{"formula": "4H-SiC", "sg": "P63mc", "case": "F on C's site next to vanadium (V, which isn't a vacancy) on Si's site, 4H polytype, charge +3, spin 1/2, on the quasi-cubic site of C and the quasi-cubic site of Si, about C1 symmetry, nucleus: Si with 4 C at 1.85 to 1.95 Å and 1 V at 2.58 Å, 2.58 Å from the atom with the most spin", "xc": "hybrid DFT (HSE06)", "remark": "the isotropic part lacks core polarization", "principal ²⁹Si hyperfine value (smallest in size) [MHz]": -13.1, "principal ²⁹Si hyperfine value (middle in size) [MHz]": -14.2, "principal ²⁹Si hyperfine value (largest in size) [MHz]": -15.0}
{"formula": "diamond cubic Si", "case": "complex of a substitutional tellurium dopant and a fluorine interstitial, charge 0, spin 1/2, about C3v symmetry, nucleus: Si with 3 Si at 2.34 Å and 1 Te at 2.61 Å, with the most spin, mean of 3 alike", "xc": "hybrid DFT (HSE06)", "remark": "the cell is far too small for this state; sensitive to the k-mesh; the isotropic part lacks core polarization", "principal ²⁹Si hyperfine value (smallest in size) [MHz]": -1.35, "principal ²⁹Si hyperfine value (middle in size) [MHz]": -1.55, "principal ²⁹Si hyperfine value (largest in size) [MHz]": -20.0}
{"formula": "α-quartz SiO2", "case": "complex of sulfur replacing oxygen and an oxygen-site vacancy, charge -1, spin 1/2, about C1 symmetry, nucleus: Si with 2 O at 1.66 to 1.69 Å, 1 S at 2.15 Å and 1 Si at 2.37 Å, with the most spin", "xc": "hybrid DFT (HSE06)", "remark": "a lower, rearranged state exists; the isotropic part lacks core polarization", "principal ²⁹Si hyperfine value (smallest in size) [MHz]": -560, "principal ²⁹Si hyperfine value (middle in size) [MHz]": -574, "principal ²⁹Si hyperfine value (largest in size) [MHz]": -645}
{"formula": "zircon (ZrSiO4)", "case": "complex of aluminum replacing silicon and aluminum replacing silicon, charge -1, spin 1/2, about Cs symmetry, nucleus: Si with 4 O at 1.62 to 1.63 Å, 3.55 Å from the atom with the most spin, mean of 2 alike", "xc": "hybrid DFT (HSE06)", "remark": "this charge is never the stable one; the isotropic part lacks core polarization", "principal ²⁹Si hyperfine value (smallest in size) [MHz]": 0.45, "principal ²⁹Si hyperfine value (middle in size) [MHz]": 1.32, "principal ²⁹Si hyperfine value (largest in size) [MHz]": 1.39}